[r²SCAN] hexagonal AgHfZn4 (No. 191): density ρ = 9.523 g/cc, mean nearest-neighbour distance = 2.615 angstrom, a = 4.287 angstrom, cell parameter along the c axis = 6.001 angstrom, mean distance between the silver site and the 14 closest atoms = 2.915 angstrom
[WC] tetragonal SrLa (No. 129) (remark: doubtful): average vF = 1.787 10⁵ m/s